First-principles data

* YPSe4 (space group P-1, No. 2): r²SCAN+D3(BJ)-ATM formation energy -1.00 eV per atom
* Ti3Pd7 (space group C2/m, No. 12): r²SCAN shortest distance between two atoms 2.658 Å
* (010) Sr2Pt2In surface (space group C2/c, No. 15), 11.9 Å thin film: r²SCAN density of states within about 0.2 eV of the Fermi level 0.418 states/eV per atom
* (001) Ag8In2Sn surface (space group C2/m, No. 12), 12.7 Å thin film: MGGAC density of states within about 0.2 eV of the Fermi level 0.334 states/eV per atom